DFT results

Bi₃SbTe₆ in Pm, +3% (001) biaxial strain
functional: GFN1-xTB (tight binding)
energy relative to the unstrained cell: 9.772 meV/atom
mean in-plane stress, positive in tension: 1.703 GPa

TiSiC2 in P3m1
functional: SevenNet-l3i5 (machine-learned potential)
remark: without LO-TO splitting
highest zone-center phonon: 833 cm⁻¹

Ta2S5 in Cmmm, at 3 GPa
functional: LDA
volume: 22.3 Å³ per atom

AgInClBr in Amm2, -0.5% [100] uniaxial strain
functional: rev-vdW-DF2
lattice constant a: 3.926 Å
lattice constant b: 4.093 Å
lattice constant c: 13.84 Å
density: 5.050 g/cm³
mean distance to the nearest neighbour: 2.785 Å
shortest distance from Ag to its first shell of neighbours: 2.614 Å

TiTa₂NbC₄ in R3m, +1% (0001) biaxial strain
functional: GGA-PBEsol
lattice constant a: 3.153 Å
lattice constant c: 30.31 Å
density: 10.51 g/cm³
mean distance to the nearest neighbour: 2.208 Å
shortest distance from Nb to its first shell of neighbours: 2.219 Å
longest distance from Nb to its first shell of neighbours: 2.236 Å

PtCo₂Ni in P3m1
functional: MACE-MPA-0 (machine-learned potential)
volume: 12.5 Å³ per atom

GaAl₂B₂N₅ in Cm, +1% [001] uniaxial strain
functional: GGA-PBEsol
remark: doubtful
hole mass (harmonic mean over directions): 0.812 m_e

TiSi₃C₄ in P3m1, +1.6% (0001) biaxial strain
functional: PET-MAD-S 1.6+D3(BJ) (machine-learned potential)
volume: 11.2 Å³ per atom

rock-salt scandium antimonide in Fm3̄m, cell parameters taken from ScBi
functional: GGA-PBEsol
remark: without LO-TO splitting
highest zone-center phonon: 191 cm⁻¹

Hf₆AlSiC₄ in P6̄m2
functional: PET-OMat-S (machine-learned potential)
shear modulus (Hill average): 116.1 GPa
Young's modulus (Hill average): 283.1 GPa
elastic constant C11: 324.2 GPa
elastic constant C12: 90.76 GPa
elastic constant C13: 92.03 GPa
elastic constant C33: 317.5 GPa

TaW₃GeSi₇ in Cm, +3% [010] uniaxial strain
functional: r²SCAN
volume: 14.1 Å³ per atom

VSnTe₄ in P2/m
functional: GGA-PBE
remark: not the ground state; doubtful: the run may have ended in a false, metastable or unconverged electronic or spin state
magnetic moment: 0.00 μB per atom

cadmium sulphide (CdS) in P6₃mc
functional: GGA-PBE
formation energy: -0.63 eV per atom
lab value: CdS (α (hexagonal), P63mc): formation enthalpy -162 kJ/mol (298 K)

fcc platinum
functional: LDA
density of states within about 0.2 eV of the Fermi level: 1.752 states/eV per atom
mean Fermi velocity: 4.416 10⁵ m/s
shear modulus (Hill average): 69.95 GPa
Young's modulus (Hill average): 195.2 GPa
elastic constant C11: 374.8 GPa
elastic constant C12: 279.1 GPa
lab value: shear modulus 64 GPa (approximate, depends on sample preparation), Young's modulus 170 GPa (fcc), C11 347 GPa (cubic, single crystal, 298 K), C12 250.7 GPa (cubic, single crystal)

Ti3VO6 in Pm, +2% uniaxial strain along [010], other dimensions held
functional: PET-OMat-S (machine-learned potential)
remark: doubtful: it relaxed to a cell whose proportions differ from the given one's by over 8%
energy relative to the unstrained cell: 3.294 meV/atom
uniaxial stress, positive in tension: 4.612 GPa

InGa₂AlP₄ in Pm, -2% [001] uniaxial strain
functional: GGA-PBE
longest distance from Ga to its first shell of neighbours: 2.413 Å
mean transverse strain: 0.476 %

BaPbHf₂O₆ in P4/mmm, -0.8% (001) biaxial strain
functional: GGA-PBEsol
electron effective mass: 0.79 electron masses

Ba3TaTi2O9 in Cmmm, +1% uniaxial strain along [001], other dimensions held
functional: GGA-PBEsol
mean distance to the nearest neighbour: 2.155 Å
shortest distance from Ti to its first shell of neighbours: 1.978 Å
longest distance from Ti to its first shell of neighbours: 2.045 Å

Pt2NiGe2 in Amm2, at 5 GPa
functional: PET-OMAD-S (machine-learned potential)
volume: 14.5 Å³ per atom

niobium arsenide (NbAs) in I4₁md
functional: MS2
formation energy: -0.76 eV per atom

HgSnSTe in P4/mmm
functional: LDA
density of states within about 0.2 eV of the Fermi level: 0.246 states/eV per atom
mean Fermi velocity: 8.029 10⁵ m/s

AlYO₃ in P3m1
functional: GGA-PBE
calculated smallest direct gap: 2.923 eV

tin(II) telluride (SnTe), two-dimensional structure
functional: GGA-PBEsol
ionization energy: 3.94 eV

SrCaZrMnO₆ in Pmmm
functional: LDA
largest spin moment on one atom: 2.554 μB